DFT results

RPBE predicts that the HoAsSe (100) surface [Pnma] has an adsorption energy of H by RPBE of 0.69 eV.
HSE06 hybrid DFT gives normal spinel Mg2SnO4 [Fd-3m] a volume of 11 Å³ per atom.
r2SCAN+D4 predicts that BiSbTe2S [R3m] has a bulk modulus of 28 GPa.
r2SCAN+rVV10 gives Li2Ga2TeS3 [C2] a formation energy of -1.0 eV per atom.
r2SCAN+rVV10 gives Zn4Se3S [R3m] a volume of 22 Å³ per atom.
r2SCAN meta-GGA predicts that the Zr3Se (001) surface [P42/n] has a surface energy of 1.5 J/m².
r2SCAN meta-GGA gives the Bi13O20 (111) surface [I23] (remark: may be polar) a surface energy of 0.5 J/m².
Measurements on CaCN2 (R-3m) find a formation enthalpy of -352 kJ/mol (298 K). HSE06 hybrid DFT predicts that CaCN2 [R-3m] has a formation energy of -0.9 eV per atom.
r2SCAN+rVV10 predicts that BaWTeO5F2 [P21/c] has a magnetic moment of 0.0 μB per atom.
r2SCAN meta-GGA predicts that Sc3AlC4 [Immm] has a magnetic moment of 0.0 μB per atom.
r2SCAN meta-GGA predicts that WIr11 [P-3m1] (no spin) has a density of 22.23 g/cm³, a cohesive energy of 7.29 eV/atom and a states at Fermi level of 0.772 per eV per atom.
r2SCAN meta-GGA gives the (041) surface of Fe2Co5Al [Pbam] a work function of 4.8 eV.